DFT results

[B2GP-PLYP-D3(BJ)//ωB97X-D3(BJ)] gaseous TaH2F2, name: difluorodihydridotantalum (remark: not checked against measurements): vertical IP = 8.32 eV, AIE = 8.02 eV, vertical electron affinity (VEA) = 0.23 eV